Computed values

We ran PBEsol on Ni6AlTe2 in I4mm (uniaxially strained by +3% along [001]) and found that its density of states N(E) averaged over approximately EF ± 0.2 eV is 0.603 states/eV per atom, its strain energy per atom is 2.968 meV/atom and its axial stress under uniaxial loading (tensile positive) is 2.460 GPa.

When C12H6Se6 in C2/c (external pressure of 6 GPa) is calculated with rVV10 (remark: without LO-TO splitting), the highest phonon wavenumber at q = 0 (without LO–TO splitting) is 3186 cm-1.

When ordered ScSbSe1.5Te1.5 in Pm is calculated with HSE12s (remark: doubtful: the cells may differ in a second way, such as a distortion that only some of them made, so their differences needn't come from the stated change), the calculated bandgap energy is 0.71 eV.

We ran r2SCAN on ScBi3Sb2Se9 in P3m1 (remark: doubtful: it includes the strain energy of another functional's geometry) and found that its E_form is -0.61 eV per atom.